Calculated properties

| Compound | System | Functional | Remark | Result |
|---|---|---|---|---|
| amorphous 3:2:1 indium-gallium-zinc oxide | O atom (neighbours Ga at 1.84 Å (which has 4 O), Zn at 1.89 Å (5 O), In at 2.00 Å (5 O)), melt-quench model no. 1, without defects, 1 eV smearing, energy calibration from the experimental ZnO peak position | r2SCAN with a full core hole | not checked against measurements; a learned potential made the glass | peak cross-section of the O K-edge absorption (1st of 4 peaks) 0.96 Mb; peak cross-section of the O K-edge absorption (2nd of 4 peaks) 0.97 Mb; peak cross-section of the O K-edge absorption (3rd of 4 peaks) 0.45 Mb; peak cross-section of the O K-edge absorption (4th of 4 peaks) 0.42 Mb |
| amorphous indium zinc oxide with an atomic In:Zn ratio of 1:5 | O atom (neighbours Zn at 1.92 Å (which has 4 O), Zn at 1.95 Å (3 O), Zn at 2.04 Å (4 O), Zn at 2.08 Å (4 O); 3.32 Å from the defect) at an O vacancy (charge 0; the missing O was bonded to 1 In and 3 Zn; nearest metals Zn at 1.7 Å, In at 1.8 Å, Zn at 2.1 Å, Zn at 2.2 Å and Zn at 3.2 Å), spectrum broadened by 1 eV, photon energies calibrated using the experimental ZnO peak | LAK with a full core hole on r2SCAN geometries | not checked against measurements; a learned potential made the glass; includes a lasting rearrangement of the glass | peak cross-section of the O K-edge absorption (1st of 3 peaks) 0.66 Mb; peak cross-section of the O K-edge absorption (2nd of 3 peaks) 0.98 Mb; peak cross-section of the O K-edge absorption (3rd of 3 peaks) 0.49 Mb |
| amorphous indium gallium oxide with an atomic In:Ga ratio of 1:5 | O atom (neighbours Ga at 1.86 Å (which has 4 O), Ga at 1.93 Å (4 O), Ga at 1.94 Å (4 O); 2.1 Å from the defect) at an O vacancy (charge +2; the missing O was bonded to 3 Ga; nearest metals Ga at 2.0 Å, Ga at 2.2 Å, Ga at 2.3 Å, Ga at 3.2 Å and Ga at 3.9 Å), spectrum broadened by 1 eV, photon energies calibrated using the experimental ZnO peak | r2SCAN with a full core hole | not checked against measurements; a learned potential made the glass | peak cross-section of the O K-edge absorption (1st of 3 peaks) 1.15 Mb; peak cross-section of the O K-edge absorption (2nd of 3 peaks) 0.92 Mb; peak cross-section of the O K-edge absorption (3rd of 3 peaks) 0.40 Mb |
| amorphous gallium zinc oxide with an atomic Ga:Zn ratio of 2:1 | O atom (neighbours Ga at 1.86 Å (which has 4 O), Zn at 2.00 Å (4 O), Zn at 2.01 Å (4 O), Zn at 2.15 Å (4 O)), defect-free quenched model 8 in its rearranged, lower-energy state, convolved with a 1 eV broadening function, energy axis calibrated on the observed ZnO peak | r2SCAN with a full core hole | not checked against measurements; a learned potential made the glass | peak cross-section of the O K-edge absorption (1st of 3 peaks) 0.99 Mb; peak cross-section of the O K-edge absorption (2nd of 3 peaks) 1.39 Mb; peak cross-section of the O K-edge absorption (3rd of 3 peaks) 0.33 Mb |